* CdZnTe₂ (space group R3m, rhombohedral), +1% uniaxial strain along [11-20]: GGA-PBE mean atomic volume 32.9 Å³/atom
* BiTaO₄ (space group Cmmm, orthorhombic), started as Cmmm: GGA-PBE computed energy band gap 1.74 eV; vs experiment: BiTaO4 (phase not stated): band gap 2.6 eV
* Pb2SSe (space group R-3m): PET-OMat-S (machine-learned potential) bulk elastic modulus 48 GPa
* SnSSe, freestanding sheet, +2.4% biaxial strain in its plane: rev-vdW-DF2 (remark: doubtful) E_vac − E_VBM 6.41 eV
* MgZnO2 (space group P3m1), at 10 GPa: GGA-PBEsol lowest zone-center optical phonon frequency (negative if imaginary) 129.6 cm-1, ⟨ε∞⟩ 3.716, static refractive index n(0) averaged over directions 1.928
* Ag4CuAl5 (space group P-6m2), +1.12% shear strain between [11-20] and [0001]: GGA-PBEsol average nearest-neighbor distance 2.691 angstrom, distance from silver to the closest atom in its first coordination shell 2.753 angstrom, maximum first-shell bond length around silver 2.898 angstrom
* Sn₅Ge₁₁ (space group Pm, monoclinic), +0.8% biaxial strain in the (001) plane: GGA-PBEsol mean atomic volume 26.7 Å³/atom
* NbSnTe₄ (space group P3̄m1, trigonal): GGA-PBEsol near-Fermi-level density of states (DOS, window half-width ≈ 0.4 eV) 0.621 states/eV per atom